- amorphous ZrF4, ligand transfer F* + SiHCl(CH3)2 → Cl* + SiHF(CH3)2, which hands Cl to a top Zr atom (originally bonded to 6 F), 1.39 nm² cell: r2SCAN+rVV10 (remark: one site of one small amorphous model) length of the newly formed Cl-Zr bond in the product 2.32 Å